First-principles data

CaRhGe in Pnma by r2SCAN meta-GGA => magnetic moment 0.00 μB per atom